We ran PET-OMAD-S (machine-learned potential) on Sc3In3GaN7 (R3m, rhombohedral) and found that its formation energy is -0.82 eV/atom. We ran r²SCAN on NbZr4TiN6 (P4mm, tetragonal) and found that its formation energy is -1.78 eV/atom. When In3Ga2AlSb6 (Pmm2, orthorhombic) is calculated with rVV10 (remark: doubtful: it includes the strain energy of another functional's geometry), the formation energy is -0.08 eV/atom. When AgInSe2 (I-42d) is measured, the formation enthalpy is -241.8 kJ/mol, or -0.6265 eV/atom. We ran r2SCAN+D3(BJ) on silver indium selenide (R-3m, rhombohedral) and found that its formation energy is -0.48 eV/atom. We ran r2SCAN+rVV10 on La2MnFeO6 (R-3, rhombohedral) and found that its formation energy is -2.94 eV/atom. We ran GGA-PBEsol on InGaS2Te (Cc) and found that its formation energy is -0.52 eV/atom. We ran r²SCAN on TaZrVN3 (P-6) and found that its formation energy is -1.28 eV/atom. When TaZn2Si (P4/mmm, tetragonal) is calculated with vdW-DF2 (remark: doubtful: it relaxed to a cell whose proportions differ from the given one's by over 8%), the formation energy is 0.18 eV/atom. When BaLiCuSi (R3m, rhombohedral) is calculated with GGA-PBEsol, the formation energy is -0.30 eV/atom. When RePt3 (I4/mmm, tetragonal) is calculated with r2SCAN+SOC, the formation energy is -0.01 eV/atom. We ran r²SCAN on lithium metathioborate (I-42d, tetragonal) and found that its formation energy is -0.94 eV/atom. When Ir2PdPtO8 (Immm, orthorhombic) is calculated with GGA-PBEsol, the formation energy is -0.69 eV/atom. We ran PET-MAD-S 1.6 (machine-learned potential) on Li2CuBiS4 (I-42m) and found that its formation energy is -0.68 eV/atom. When Rb2KTlI4 (P2/m, monoclinic) is calculated with GGA-PBEsol, the formation energy is -1.41 eV/atom. When Ga3AlP3Sb (Amm2, orthorhombic) is calculated with GGA-PBEsol, the formation energy is -0.32 eV/atom. We ran PET-OMat-S (machine-learned potential) on TaPdGe2 (P4/nmm, tetragonal) and found that its formation energy is -0.25 eV/atom. When CaAu4Sb2 (R-3m, rhombohedral) is calculated with mBEEF, the formation energy is -0.43 eV/atom. When Zr6AlGa2N3 (C2/m) is calculated with GGA-PBEsol, the formation energy is -1.21 eV/atom. When Al4NAsSb2 (R3m, rhombohedral) is calculated with DFT-LDA, the formation energy is -0.22 eV/atom. When TiW2C2 (Immm, orthorhombic) is calculated with HSE, the formation energy is -0.36 eV/atom. We ran PET-MAD-S 1.6 (machine-learned potential) on Cs3SbF6 (R3, rhombohedral) and found that its formation energy is -2.82 eV/atom. When Hf2PdN (R-3m, rhombohedral) is calculated with DFT-LDA, the formation energy is -1.34 eV/atom. We ran r2SCAN+D3(BJ) on Ga3AlAs3Sb (R3m) (remark: doubtful: it includes the strain energy of another functional's geometry) and found that its formation energy is -0.38 eV/atom. When TiCo3Ga4 (P4/mmm, tetragonal) is calculated with HSE, the formation energy is -0.17 eV/atom. We ran rSCAN on BaSrCa2Ni4Si4 (I4mm, tetragonal) (remark: doubtful: it includes the strain energy of another functional's geometry) and found that its formation energy is -0.52 eV/atom. When Ga2Al3N5 (R3m) is calculated with r2SCAN+D3(BJ)-ATM (remark: doubtful: it includes the strain energy of another functional's geometry), the formation energy is -1.26 eV/atom. We ran MS-B86bl on MgPt4AgSb (P4/mmm, tetragonal) and found that its formation energy is -0.43 eV/atom. When ordered GaP0.6As0.4 (Imm2, orthorhombic) is calculated with GGA-PBEsol, the formation energy is -0.36 eV/atom. When Ru4NiPd3Si4 (I-42m, tetragonal) is calculated with HSE (remark: doubtful), the formation energy is -0.47 eV/atom. We ran PET-OMAD-S (machine-learned potential) on GeSi5 (Cmc2_1, orthorhombic) and found that its formation energy is 0.09 eV/atom. When Mg8Cu2AlZn (P422, tetragonal) is calculated with DFT-LDA, the formation energy is -0.05 eV/atom. When ordered Sr0.75Ca0.25Hg2 (Cm, monoclinic) is calculated with GGA-PBEsol, the formation energy is -0.56 eV/atom.